With revTPSS, we obtain for orthorhombic GeSe (space group Ibam, #72) (at 2 gigapascals) (remark: doubtful: it includes the strain energy of another functional's geometry) an enthalpy difference with respect to the B1 phase of 99.24 meV/atom.